DFT results

When a C-for-O substitution in palmierite-type strontium orthophosphate (direct coordinates 0 0 0.33, Wyckoff symbol 6c) is calculated with DD-RSH-CAM (remark: further charges may be stable), the (+/4+) defect level above the top of the valence band is 3.67 eV, the (+/4+) defect level below the bottom of the conduction band is 5.91 eV, the (0/+) defect level above the top of the valence band is 4.63 eV, the (0/+) defect level below the bottom of the conduction band is 4.95 eV, the (-/0) defect level above the top of the valence band is 5.84 eV and the (-/0) defect level below the bottom of the conduction band is 3.73 eV.
We ran r2SCAN+rVV10 with HSE06 band edges on a Te-for-As substitution in Ba₃As₁₄ (P2₁/c) (4e Wyckoff site, (x, y, z) = (0.39, 0.56, 0.82)) and found that its FWHM at 300 K of the luminescence from hole capture by a centre of charge 0 is 0.28 eV.
We ran DFT (r2SCAN) on the (101̄1) Y₂Ru₃Ir surface (P6₃/mmc) (Ir-terminated, with YRu beneath and, on the other side, YRu-terminated, with Y beneath) and found that its average surface formation energy is 2.11 J/m^2 and its mean direction-averaged surface stress (tensile positive) is 2.6 N/m.
When the neutral Ga vacancy in In₃GaSb₄ (P4̄3m) (gallium chemical potential at its upper limit) is calculated with r2SCAN+rVV10, the ΔE_f without atomic relaxation is 2.68 eV.